SiI2OCH3/NbSi2(10-12) (Si-terminated)
functional: rev-vdW-DF2
remark: some starts fell apart, so it may be short-lived
r(O–Si) within the adsorbate: 1.79 Å
length of the longest Si-I bond within the adsorbed species: 2.64 Å

SiH2OC(CH3)(CHC(CH3)(O)) adsorbed on Si-terminated MnP-type RhSi(011) (axes b < a < c)
functional: rev-vdW-DF2
r(O–Si) within the adsorbate: 1.66 Å
length of the longest Si-H bond within the adsorbed species: 1.68 Å

SiCl2OC(CH3)(CHC(CH3)(O)) adsorbed on Ni/Si-terminated NiSi(010) (axes b < a < c)
functional: rev-vdW-DF2
r(O–Si) within the adsorbate: 1.66 Å
length of the longest Si-Cl bond within the adsorbed species: 2.11 Å